First-principles data

- TbOsGa3 (Pm-3m): r2SCAN meta-GGA plasma energy 3.6 eV, root mean square Fermi speed 0.45 ×10⁶ m/s, states of both spins at Fermi level 0.41 per eV per atom, electron phonon coupling lambda 0.52, transport electron phonon coupling 0.51, phonon energy below which half of the transport coupling lies 13 meV
- Ca2AgSi3 (Fmmm): r2SCAN meta-GGA plasma energy (a) 2.4 eV, plasma energy (b) 1.6 eV, plasma energy (c) 1.8 eV
- NdRhSi2 (Cmcm): r2SCAN meta-GGA plasma energy (a) 5.3 eV, plasma energy (b) 3.0 eV, plasma energy (c) 6.0 eV
- Zr4CO (Pnc2): r2SCAN meta-GGA plasma energy 2.2 eV, root mean square Fermi speed 0.22 ×10⁶ m/s, states of both spins at Fermi level 0.62 per eV per atom, electron phonon coupling lambda 0.64, transport electron phonon coupling 0.66, phonon energy below which half of the transport coupling lies 19 meV